Computed values

Crystal  Space group  Case  Functional  Remark  Result
ZrNiGe(11-20)  P6<sub>3</sub>mc  4.1 Å thick  r2SCAN meta-GGA  -  density of electronic states g(E) within roughly 0.2 eV on either side of the Fermi level 0.494 states/eV per atom
ZrAuIn(11-20)  P6<sub>3</sub>/mmc  4.8 Å thick  DFT (PBEsol)  -  density of electronic states g(E) within roughly 0.2 eV on either side of the Fermi level 1.141 states/eV per atom
CoGe2  I4/mcm  -  DFT (PBEsol)  -  density of electronic states g(E) within roughly 0.2 eV on either side of the Fermi level 0.423 states/eV per atom
LaNiSiN(100)  P4/nmm  9.5 Å thick  DFT (PBEsol)  -  density of electronic states g(E) within roughly 0.2 eV on either side of the Fermi level 0.526 states/eV per atom
BaSbAs(11-20)  P3m1  12.0 Å thick  r2SCAN meta-GGA  -  density of electronic states g(E) within roughly 0.2 eV on either side of the Fermi level 0.304 states/eV per atom
SrScPt2Zn  I-4m2  (100) surface, 4.2 Å film  DFT (PBEsol)  doubtful  density of electronic states g(E) within roughly 0.2 eV on either side of the Fermi level 0.792 states/eV per atom
CeRu2P2  I4/mmm  (100) surface, 4.0 Å film  r²SCAN+SOC  -  density of electronic states g(E) within roughly 0.2 eV on either side of the Fermi level 0.997 states/eV per atom
Zr<sub>3</sub>Ta<sub>2</sub>C<sub>5</sub>(100)  C2/m  4.7 Å thick  HSE06 hybrid DFT  -  density of electronic states g(E) within roughly 0.2 eV on either side of the Fermi level 0.695 states/eV per atom
Bi3SbTe2  C2/c  (010) surface, 7.0 Å film  r2SCAN meta-GGA  -  density of electronic states g(E) within roughly 0.2 eV on either side of the Fermi level 0.435 states/eV per atom
CaCo2Sn2  I4/mmm  -  DFT (PBEsol)  -  density of electronic states g(E) within roughly 0.2 eV on either side of the Fermi level 0.609 states/eV per atom; Hill-averaged shear modulus G<sub>H</sub> 34.85 GPa; E<sub>Hill</sub> 92.28 GPa; C11 124.2 GPa; C12 62.93 GPa; C13 68.67 GPa
VCr<sub>4</sub>Al  -  film, in (101) orientation,, ca. 8 Å thick, outermost chromium exchanged for tungsten  DFT (PBEsol)  -  density of electronic states g(E) within roughly 0.2 eV on either side of the Fermi level 0.864 states/eV per atom
LaAu<sub>2</sub>ZnAl(100)  I-4m2  4.2 Å thick  r²SCAN+SOC  -  density of electronic states g(E) within roughly 0.2 eV on either side of the Fermi level 1.100 states/eV per atom
YbPb(110)  P4/mmm  10.0 Å thick  DFT (PBEsol)  doubtful  density of electronic states g(E) within roughly 0.2 eV on either side of the Fermi level 1.193 states/eV per atom
Y<sub>3</sub>C(11-20)  R-3m  8.9 Å thick  optB88-vdW  -  density of electronic states g(E) within roughly 0.2 eV on either side of the Fermi level 1.131 states/eV per atom
SrLaCu<sub>2</sub>Sb<sub>2</sub>  P-3m1  -  r2SCAN meta-GGA  -  density of electronic states g(E) within roughly 0.2 eV on either side of the Fermi level 0.342 states/eV per atom
CaPtAs(11-20)  P-6m2  10.5 Å thick  r2SCAN meta-GGA  -  density of electronic states g(E) within roughly 0.2 eV on either side of the Fermi level 0.361 states/eV per atom
Hf<sub>5</sub>In<sub>3</sub>(110)  P4/mmm  8.7 Å thick  BLYP  -  density of electronic states g(E) within roughly 0.2 eV on either side of the Fermi level 1.134 states/eV per atom
MgZrRuRh  F-43m  (110) surface, 8.9 Å film  HSE06 hybrid DFT  -  density of electronic states g(E) within roughly 0.2 eV on either side of the Fermi level 0.460 states/eV per atom
Ga<sub>3</sub>NAsSb(100)  Imm2  7.5 Å thick  DFT (PBEsol)  -  density of electronic states g(E) within roughly 0.2 eV on either side of the Fermi level 0.139 states/eV per atom
Ta<sub>3</sub>W<sub>4</sub>Mo  P4/mmm  -  HSE06 hybrid DFT  -  density of electronic states g(E) within roughly 0.2 eV on either side of the Fermi level 0.436 states/eV per atom
HfPd<sub>2</sub>Au<sub>6</sub>  -  film, in (100) orientation,, film thickness ~12 Å, plane indexed on the ordered lattice, Hg replacing the outermost Au atoms  HSE06 hybrid DFT  -  density of electronic states g(E) within roughly 0.2 eV on either side of the Fermi level 0.299 states/eV per atom
Nb<sub>5</sub>Ni  -  film, in (010) orientation,, slab thickness ca. 13 Å, Miller indices {110} in the underlying cubic lattice, Ta substitution at the outermost Nb positions  MGGAC  -  density of electronic states g(E) within roughly 0.2 eV on either side of the Fermi level 1.165 states/eV per atom
Rh<sub>4</sub>Zn<sub>3</sub>Sb(100)  I4/mmm  8.6 Å thick  HSE06 hybrid DFT  -  density of electronic states g(E) within roughly 0.2 eV on either side of the Fermi level 0.280 states/eV per atom
Au4Al  Cmmm  (010) surface, 19.5 Å film  HSE06 hybrid DFT  -  density of electronic states g(E) within roughly 0.2 eV on either side of the Fermi level 0.237 states/eV per atom